First-principles data

Task: estimate the HSE06 ΔSCF on r2SCAN+rVV10 geometries result for an F atom (bonded to Si; accepting an H bond from O; one of 2 alike) of intact adsorbed SiF4 on amorphous HfO2 with 6.7 OH per nm² (coverage 0.84 per nm²) (remark: not checked against measurements; one small patch, and a learned potential made the glass).
Answer: core-level F 1s binding-energy shift (relative to F bonded to Si in gaseous SiF4) -4.69 eV

Task: estimate the RPBE ΔSCF on r2SCAN+rVV10 geometries result for an F atom (in CHF; bonded to C) of reacted CF (turned into CHF (with H from the slab, on Ru)) on Ru(0001) with 1 ML of H in fcc sites (surface coverage 0.99 nm⁻²) (remark: not checked against measurements; other products may be lower).
Answer: core-level F 1s binding-energy shift (relative to F bonded to H in gaseous HF, after adding the adsorbate-free surface's work function) -4.49 eV

Q: What does r2SCAN ΔSCF on r2SCAN+rVV10 geometries give for an F atom (in a molecule with no bond to the surface; bonded to Cl; accepting an H bond from O; one of 2 alike) of intact adsorbed ClF3 on a-SiO2 with OH coverage of 4.1 nm⁻² (surface coverage 0.69 nm⁻²) (remark: not checked against measurements; one small patch, and a learned potential made the glass; the surface is metastable, as it has a lower form)?
A: The core-level F 1s binding-energy shift (relative to F bonded to Cl in gaseous ClF3, 1.71 Å from its heavy neighbour) is -1.39 eV, the initial-state part of the F 1s shift (relative to F bonded to Cl in gaseous ClF3, 1.71 Å from its heavy neighbour) is -0.16 eV and the final-state (screening) part of the F 1s shift (relative to F bonded to Cl in gaseous ClF3, 1.71 Å from its heavy neighbour) is -1.23 eV.

Task: estimate the HSE06 ΔSCF on r2SCAN geometries result for F on O's site next to a vacancy of O in monoclinic ZrO2 (space group P21/c) (charge -1, on the O site with 4 Zr at 2.15 to 2.27 Å and the O site with 3 Zr at 2.05 to 2.16 Å, atom: F with 3 Zr at 2.13 to 2.28 Å and 3 O at 2.54 to 2.71 Å, part of the defect) (remark: such values missed their lab check, which had only other elements).
Answer: core-level F 1s binding-energy shift (relative to F on O's site at charge +1) -0.77 eV

Q: What does PBEsol ΔSCF on r2SCAN+rVV10 geometries give for an F atom (bonded to C, and to Al of the surface) of intact adsorbed CH2F2 on a-Al2O3 with OH coverage of 7.2 nm⁻² (surface coverage 0.90 nm⁻²) (remark: not checked against measurements; one small patch, and a learned potential made the glass; the surface is metastable, as it has a lower form)?
A: The core-level F 1s binding-energy shift (relative to F bonded to C in gaseous CH2F2) is -0.26 eV.

Q: What does r2SCAN ΔSCF on r2SCAN+rVV10 geometries give for an F atom (in F5W; bonded to W; F-W 1.90 Å; one of 4 alike) of the adsorbed product of the step N-H* + WF6 → N-WF5* + HF on NH2/NH-terminated β-Si3N4(0001) with 6.0 NH2 nm⁻² and 6.0 NH nm⁻² (surface coverage 0.67 nm⁻²) (remark: not checked against measurements; the product may have lower forms)?
A: The core-level F 1s binding-energy shift (relative to F bonded to W in gaseous WF6) is -5.00 eV, the initial-state part of the F 1s shift (relative to F bonded to W in gaseous WF6) is -3.79 eV and the final-state (screening) part of the F 1s shift (relative to F bonded to W in gaseous WF6) is -1.21 eV.

Task: estimate the r2SCAN ΔSCF on r2SCAN+rVV10 geometries result for an F atom (in C4F5; bonded to C; F-C 1.32 Å; one of 4 alike) of reacted hexafluorobutadiene (split into C4F5 (on Si) and F (on Si)) on Si(100)-(2×1), with one OH and one H on each dimer, and every OH on the same side of the row (coverage 0.85 per nm²) (remark: not checked against measurements; other products may be lower).
Answer: core-level F 1s binding-energy shift (relative to F bonded to C in gaseous C4F6, 1.31 Å from its heavy neighbour) -1.82 eV, initial-state part of the F 1s shift (relative to F bonded to C in gaseous C4F6, 1.31 Å from its heavy neighbour) -0.52 eV and final-state (screening) part of the F 1s shift (relative to F bonded to C in gaseous C4F6, 1.31 Å from its heavy neighbour) -1.30 eV